Simulation summary

Q: What does harmonic transition-state theory on optB88-vdW//rev-vdW-DF2 give for the reaction Mo(N(CH3)2)4* → Mo(N(CH3)2)3* + N(CH3)2* on Mo(321) precovered with 10.8 H per nm² (1.67 nm² cell) (remark: the same calculation in rev-vdW-DF2 missed its lab check on clean surfaces' barriers; may be too fast, as any rise to the separated fragments isn't counted)?
A: The log10 of the forward rate constant in s⁻¹ (200 °C) is 10.1, the log10 of the forward rate constant in s⁻¹ (300 °C) is 10.6, the log10 of the forward rate constant in s⁻¹ (400 °C) is 10.9 and the log10 of the reaction probability per collision from the gas (300 °C, if the layer doesn't block it) is 0.0.

Task: estimate the harmonic transition-state theory on r²SCAN+rVV10//rev-vdW-DF2 result for the reaction Ir(MeCp)(cod)* → Ir(cyclo[C(CH2)CHCHCHCH])(cod)* + H* on Ir(111) precovered with 5.6 CO per nm² (1.61 nm² cell, cod: 1,5-cyclooctadiene) (remark: the same calculation in rev-vdW-DF2 missed its lab check on clean surfaces' barriers; may be too fast, as any rise to the separated fragments isn't counted).
Answer: log10 of the forward rate constant in s⁻¹ (200 °C) 7.4, log10 of the forward rate constant in s⁻¹ (300 °C) 8.4 and log10 of the forward rate constant in s⁻¹ (400 °C) 9.1